[HSE] cubic cesium potassium antimonide: calculated min. direct gap = 1.77 eV; vs experiment: band gap 1.0 eV (cubic, AlCu2Mn type, p-type)